DFT-HSE06 run on Si3Ge2Sn (100) (#44), H-capped slab of thickness 8.1 Å finished: VBM depth below vacuum = 4.9 eV
BLYP run on rutile WO2 (P42/mnm), (100) surface, 12.4 Å film finished: mean density of states in a window of roughly ±0.2 eV centred on EF = 0.337 states/eV per atom
rVV10 run on PtS2 (P-3m1) (remark: doubtful: it includes the strain energy of another functional's geometry) finished: ΔHf = -0.4 eV atom⁻¹ [observed: formation enthalpy = -108.8 kJ/mol, or -0.3759 eV/atom]
rev-vdW-DF2 run on Tl2AlInSe4 (100) (#121), 4.0 Å thick film finished: calculated minimum vertical band gap = 1.064 eV
DFT-PBE run on rhombohedral diindium trioxide (0001), 9.8 Å thick film finished: VBM depth below vacuum = 6.4 eV [observed: In2O3 (Ia-3): ionisation energy = 8.15 eV]
PBE+D3(BJ) run on NiSe (P4/nmm), sheet, 2 layers finished: mean density of states in a window of roughly ±0.2 eV centred on EF = 1.229 states/eV per atom
DFT-r2SCAN run on TiPtSi2 (Pmc21) finished: mean atomic volume = 15 Å^3/atom
DFT-PBEsol run on Al5PAs4 (R3m), neutral P-on-As antisite (site 3 of 4), 40-atom cell, from the pure elements finished: defect formation energy = -0.3 eV
DFT-r2SCAN run on Ba4Sn2TiRuO12 (#139) finished: total magnetic moment per atom = 0.1 μ_B/atom
r2SCAN+rVV10 run on w-BN (P63mc) finished: calculated max. energy gap near EF = 5.686 eV, calculated energy gap between occupied and unoccupied states = 5.686 eV [observed: BN (hexagonal, P63/mmc): band gap = 6.0 eV]
DFT-PBEsol run on ordered Ba0.5Sr0.5F2 (11-20) (#166), 6.5 Å thick film finished: VBM depth below vacuum = 5.7 eV
DFT-r2SCAN run on WV6N7 (#148), N_i^{0} center, 28-atom simulation cell finished: largest displacement magnitude among host-lattice atoms = 0.589 Å